Simulation summary

formula  system  functional  remark  result
non-crystalline In-Ga oxide of metal composition In:Ga = 1:2  Ga atom (bonded to 5 O at 1.89 to 2.12 Å), non-defective cell, melt-quench realization 5  DFT (r2SCAN)  such values missed their lab check; a learned potential made the glass  NQCC C_Q for Ga-71 -21.8 MHz; electric-field-gradient (EFG) asymmetry η 0.46
non-crystalline Ga-Zn oxide of metal composition Ga:Zn = 2:1  Ga atom (bonded to 4 O; 3.73 Å from the defect) (the lower in coupling of 2 such) at an O vacancy holding one H (charge -1; as H on metal; the missing O was bonded to 3 Ga; nearest metals Ga at 1.6 Å, Ga at 1.7 Å, Ga at 2.2 Å, Zn at 3.3 Å and Ga at 3.5 Å)  HSE06 on r2SCAN geometries  such values missed their lab check; a learned potential made the glass; metals trap two of the electrons  NQCC C_Q for Ga-71 -13.2 MHz